First-principles data

HSE06 on r2SCAN geometries predicts that an extra Cu atom in amorphous TiSi2O6 (Fermi level at mid-gap) (remark: not checked against measurements; a learned potential made the glass) has a thermodynamically stable charge state of 1 e.
r2SCAN meta-GGA gives a Ga atom (bonded to 4 O; 3.66 Å from the defect) at interstitial H (charge -1; as H on metal; nearest metals Zn at 1.7 Å, In at 2.0 Å, Zn at 2.1 Å, Ga at 2.7 Å and Ga at 3.4 Å) in a-InGaZnO4 cooled at a rate of 270 × 10¹² K/s (remark: such values missed their lab check; a learned potential made the glass; usually not the lowest form at this charge) a C_Q (e²qQ/h) of ⁷¹Ga of -17.2 MHz and an EFG asymmetry parameter η of 0.68.
HSE06 ΔSCF predicts that a Ge atom (bonded to 1 H at 1.51 Å and 3 O at 1.75 to 1.77 Å; 5.9 Å into the amorphous GeO2 from the interface) in a stack of GeO2 on Ge(111) (remark: atoms' shifts narrowly missed their lab check; one small model of the interface; includes this model's interface dipole) has a Ge 2p BE shift (reference: mean Ge⁰ peak position inside the Ge layer) of 2.05 eV.
DFT (PBEsol) predicts that LiPdH (P4/mmm) has an a of 2.755 angstrom and a cell length c of 3.932 angstrom.
ωB97M-V//ωB97X-D3(BJ) predicts that the gas-phase reaction e + Pb(OH)3 → OH⁺ + Pb(OH)2 + 2e (remark: not checked against measurements) has a thermodynamic threshold energy at 0 K of 13.86 eV.
r2SCAN+rVV10//rev-vdW-DF2 gives SiH2N(CH3)2 adsorbed on Si-terminated ZrSi2(021) (axes c < a < b) (remark: the same calculation in rev-vdW-DF2 missed its lab check) an energy of formation from CH4(g), NH3(g), SiH4(g) and H2(g) of 0.39 eV.
r2SCAN meta-GGA predicts that a Ga atom (with a share of the trapped electrons; neighbours O at 1.91, 1.96 and 1.99 Å; nearest metal Ga at 2.54 Å; 1.62 Å from the defect) at an O vacancy (charge 0; the missing O was bonded to 1 In and 2 Ga; nearest metals Ga at 1.6 Å, Ga at 1.6 Å, In at 2.7 Å, Ga at 3.2 Å and Zn at 3.3 Å) in a-InGaZnO (In:Ga:Zn = 2:1:2) (remark: such values missed their lab check; a learned potential made the glass) has a C_Q (e²qQ/h) of ⁷¹Ga of 21.0 MHz and an EFG asymmetry parameter η of 0.72.
RPBE//rev-vdW-DF2 gives the elementary step Al(C2H5)3* → Al(C2H5)2* + C2H5* on Al-terminated γ-phase TiAl(110) (remark: it probably has a faster way to split; a reactant or product has no intact minimum) a TS energy vs. gas-phase reactant of 0.13 eV.
r2SCAN+rVV10 gives the reaction Ir* + 2 HCl(g) + 3 CO(g) → IrCl2(CO)3(g) + H2(g) at the added Ir atom (originally bonded to 3 Ir) on Ir(111) with a single adatom (1.59 nm² cell) (remark: not checked against measurements) a total reaction energy per atom removed of -3.64 eV.
PBEsol + Boltzmann transport with electron-phonon scattering predicts that AlB2-type TaB2 (remark: the same calculation in r2SCAN missed its lab check on Hall coefficients for a constant mean free path) has an ordinary RH at 295 K (H ∥ a, low-field limit, negative if electron-like) of -1.05 ×10⁻¹⁰ m³/C, a 295 K low-field ordinary Hall coefficient (B along c, electrons negative, holes positive) of -0.900 ×10⁻¹⁰ m³/C, a 295 K ordinary Hall coeff. (low field, avg. over directions, − for electrons, + for holes) of -0.998 ×10⁻¹⁰ m³/C and a phonon-limited μH at 295 K (from directional averages) of 11 cm²/(V s).
ωB97X-D3(BJ) gives gaseous SiF3(NH2)⁻ (doublet, anion of: aminotrifluorosilane) (remark: the ion is at best metastable) a most positive spin population of an individual fluorine atom from Hirshfeld analysis of 0.10 and a Hirshfeld spin density on the amido ligand of 0.06.
optB86b-vdW gives AA-stacked bilayer WSe2 (parallel, AbA AbA) (at -1% biaxial strain, sites lettered from the bottom, anions in capitals) (remark: not checked against measurements; sensitive to the choice of valence shells) a stacking energy relative to AbA BcB of 68.36 meV per unit cell and a van der Waals gap (distance between facing atomic planes) of 3.799 angstrom.
HSE06-D3(BJ)//r2SCAN+rVV10 predicts that the reaction OH* + aniline → NHPh* + H2O (surface group's replacement) on OH-covered a-SiO2 with 4.1 OH nm⁻² (1.45 nm² cell) (remark: not checked against measurements; one patch of a glass that a learned potential made) has a ΔE_ads before reaction (negative if bound) of -1.16 eV, an energy of reaction between isolated reactants and isolated products of 0.23 eV, a reaction energy at the most stable site found, from separated reactants to separated products of 0.01 eV, an energy of the adsorbed products relative to the separated reactants, before desorption of -0.22 eV and an energy needed to release the adsorbed product into the gas phase of 0.45 eV.
scalar-relativistic PBE0 predicts that an isolated neutral Au–Tl atom pair (lowest electronic state found, head-on collision, by centre-of-mass energy) (remark: not checked against measurements; lacks spin-orbit coupling, which matters here) has a minimum internuclear distance at a collision energy of 1 eV of 2.054 angstrom, a minimum internuclear distance at a collision energy of 3 eV of 1.971 angstrom, a minimum internuclear distance at a collision energy of 10 eV of 1.805 angstrom, a minimum internuclear distance at a collision energy of 30 eV of 1.593 angstrom and a minimum internuclear distance at a collision energy of 100 eV of 1.317 angstrom.
scalar-relativistic PBE0 predicts that an isolated neutral B–C atom pair (lowest electronic state found, relative to the separate atoms) (remark: not checked against measurements) has a potential energy of interaction with the atoms 0.25 Å apart of 505.2 eV, a potential energy of interaction with the atoms 0.3 Å apart of 336.2 eV, a potential energy of interaction with the atoms 0.35 Å apart of 233.2 eV, a potential energy of interaction with the atoms 0.4 Å apart of 167.9 eV, a potential energy of interaction with the atoms 0.45 Å apart of 125.0 eV and a potential energy of interaction with the atoms 0.5 Å apart of 95.70 eV.
HSE06 on r2SCAN geometries gives an O atom (bonded to 4 In; 3.63 Å from the defect) at interstitial H (charge -1; as H on metal; nearest metals Ga at 1.5 Å, Ga at 2.1 Å, In at 2.8 Å, Ga at 2.8 Å and In at 2.9 Å) in amorphous InGaO_x (In/Ga = 1/2) (remark: such values missed their lab check; a learned potential made the glass; usually not the lowest form at this charge) a ¹⁷O quadrupole coupling constant (C_Q) of 2.71 MHz.
HSE06-D3(BJ)//r2SCAN+rVV10 predicts that the reaction Zr* + 4 F* + 2 HNMe2(g) → Zr vacancy + ZrF2(NMe2)2(g) + 2 HF(g) at a top Zr atom (originally bonded to 6 F) on β-ZrF4(100) (1.54 nm² cell) (remark: r2SCAN+rVV10 missed its lab check on which materials etch) has a total reaction energy per atom removed of 5.28 eV.
r2SCAN-D4//ωB97X-D3(BJ) gives gaseous PtO(CH3)2(cod) (cod: 1,5-cyclooctadiene) (remark: a species has a lower, rearranged form) a singlet–triplet energy difference (triplet minus singlet) of 38.7 kJ/mol.
DFT (PBEsol) gives the solute Mo on the (111) surface of Cu (Fm-3m) (unreconstructed, with the B step (close-packed, with a triangular microfacet), on the vicinal (332) surface with terraces 11.7 Å wide, one Mo per 7.6 Å of step, relative to Mo in place of a top-layer Cu atom in the terrace's middle) (remark: not checked against measurements) a site energy of the solute embedded in the step edge in place of one copper atom of 0.44 eV, a site energy of the solute embedded in the lower terrace in place of a top-layer copper atom at the step foot of -0.40 eV, a site energy as a step-attached adatom (extra Cu atom referenced to the bulk) of 1.14 eV and an energy of the terrace adatom site, with the extra Cu atom at its bulk chemical potential of 2.06 eV.
HSE06-D3(BJ)//r2SCAN+rVV10 gives the reaction SiH2* → SiH* + H* (decomposition of an adsorbed fragment; the group's H moves to a surface Si atom that is two bonds from its site) bridging the two atoms of one dimer (Si and Si) on otherwise clean Si(001)-2×1 under +1.5% in-plane strain (2.44 nm² cell) (remark: r2SCAN+rVV10 missed its lab check on barriers; the path was followed in a higher electronic state) a ΔE‡ of 1.36 eV and a reverse barrier of 1.22 eV.
ωB97X-D3(BJ) gives gaseous WCl5(OMe2)⁺ (singlet, cation of: pentachloro(dimethyl ether)tungsten) a θ_max(Cl–W–O) of 179 deg.
transition-state theory on RPBE//r2SCAN+rVV10 gives the reaction H* + H* → H2(g) (recombinative desorption) at two bonded surface atoms (Ga-H and N-H) on otherwise clean (10-10)-oriented Al0.5Ga0.5N surface (1.27 nm² cell) (remark: r2SCAN+rVV10 missed its lab check on barriers; one random arrangement of the alloy) a log10 k (k in s⁻¹) at 700 °C of 1.6, a log10 k (k in s⁻¹) at 900 °C of 3.6 and a log10 k (k in s⁻¹) at 1100 °C of 5.1.
HSE06 (partly with r2SCAN force constants) + T-matrix and Boltzmann transport gives substitutional Ge on the C site (Ge_C) in 3C-SiC (F-43m) (charge +2, 2 unpaired electrons, no free-carrier scattering) (remark: the same calculation in r2SCAN missed its lab check on dopants that give free carriers; the defect's scattering is probably a little low; leaves out scattering by the defect's spin or reorientation; may not be converged in the phonon mesh; rough, as its electronic state depends on the k-points) a lattice thermal conductivity at 300 K for a defect concentration of 1 × 10¹⁷ cm⁻³ of 536 W/(m K), a phonon thermal conductivity at 300 K and a defect density of 1 × 10¹⁸ cm⁻³ of 500 W/(m K), a lattice thermal conductivity at 300 K for a defect concentration of 1 × 10¹⁹ cm⁻³ of 376 W/(m K) and a lattice thermal conductivity at 300 K for a defect concentration of 1 × 10²⁰ cm⁻³ of 192 W/(m K).
DFT (PBEsol) gives P at the (10-12)[1-210] symmetric tilt grain boundary in hcp Ru (one solute atom per 0.69 nm²) (remark: only its sign in r2SCAN was checked against measurements) a ΔW_sep per solute atom (Rice-Wang), as-cleaved solute site, negative for embrittlement of -0.06 eV.